{"formula": "Co₂CuIn₄", "sg": "C2/m", "xc": "PBEsol+DMFT", "largest persistent d-electron local moment in the paramagnet [Bohr magnetons]": 0.829, "maximum equal-time d-shell moment [Bohr magnetons]": 1.565, "quasiparticle mass enhancement 1/Z": 2.426}
{"formula": "BaMg₂LaFe", "sg": "P4/mmm", "case": "-2% (001) biaxial strain", "xc": "PBEsol+DMFT", "largest persistent d-electron local moment in the paramagnet [Bohr magnetons]": 0.577, "maximum equal-time d-shell moment [Bohr magnetons]": 1.772, "quasiparticle mass enhancement 1/Z": 1.353}
{"formula": "LiScRhPt", "sg": "F4̄3m", "case": "lattice fixed to that of MgScRhPt", "xc": "PBEsol+DMFT", "largest persistent d-electron local moment in the paramagnet [Bohr magnetons]": 0.040, "maximum equal-time d-shell moment [Bohr magnetons]": 1.122, "quasiparticle mass enhancement 1/Z": 1.049}
{"formula": "LiVOsSn", "sg": "F4̄3m", "xc": "PBEsol+DMFT", "largest persistent d-electron local moment in the paramagnet [Bohr magnetons]": 0.073, "maximum equal-time d-shell moment [Bohr magnetons]": 1.844}
{"formula": "TiCr₂S₆", "sg": "C2/m", "xc": "PBEsol+DMFT", "largest persistent d-electron local moment in the paramagnet [Bohr magnetons]": 2.536, "maximum equal-time d-shell moment [Bohr magnetons]": 2.934}
{"formula": "Ti₈Fe₆IrRh", "sg": "I4/mmm", "xc": "PBEsol+DMFT", "largest persistent d-electron local moment in the paramagnet [Bohr magnetons]": 0.403, "maximum equal-time d-shell moment [Bohr magnetons]": 1.728, "quasiparticle mass enhancement 1/Z": 1.432}
{"formula": "RbCrS2", "sg": "C2/c", "case": "on the lattice of RbCrSe2", "xc": "PBEsol+DMFT", "largest persistent d-electron local moment in the paramagnet [Bohr magnetons]": 2.795, "maximum equal-time d-shell moment [Bohr magnetons]": 3.141}
{"formula": "CsRbNbCl4Br2", "sg": "I-4m2", "case": "-3% uniaxial strain along [001]", "xc": "PBEsol+DMFT", "largest persistent d-electron local moment in the paramagnet [Bohr magnetons]": 0.930, "maximum equal-time d-shell moment [Bohr magnetons]": 1.616}
{"formula": "CuO₂F", "sg": "C222₁", "xc": "PBEsol+DMFT", "largest persistent d-electron local moment in the paramagnet [Bohr magnetons]": 0.091, "maximum equal-time d-shell moment [Bohr magnetons]": 0.915, "quasiparticle mass enhancement 1/Z": 1.461}
{"formula": "La₄RuZn₃", "sg": "Pmm2", "xc": "PBEsol+DMFT", "largest persistent d-electron local moment in the paramagnet [Bohr magnetons]": 0.081, "maximum equal-time d-shell moment [Bohr magnetons]": 1.480, "quasiparticle mass enhancement 1/Z": 1.017}
{"formula": "TiPt3S3Te4Se", "sg": "Cm", "case": "+0.8% biaxial strain in the (100) plane", "xc": "PBEsol+DMFT", "largest persistent d-electron local moment in the paramagnet [Bohr magnetons]": 0.036, "maximum equal-time d-shell moment [Bohr magnetons]": 1.508, "quasiparticle mass enhancement 1/Z": 1.021}
{"formula": "HfCoNi₄", "sg": "F4̄3m", "xc": "PBEsol+DMFT", "largest persistent d-electron local moment in the paramagnet [Bohr magnetons]": 1.536, "maximum equal-time d-shell moment [Bohr magnetons]": 1.813}